MACE-MPA-0+D3(BJ) (machine-learned potential) gives Bi4Sb4S6Te5Se (Pm, #6) a volume of 28.2 Å^3/atom. PET-OMAD-S (machine-learned potential) predicts that TaNbC (P3m1, #156) has a volume of 13.7 Å^3/atom.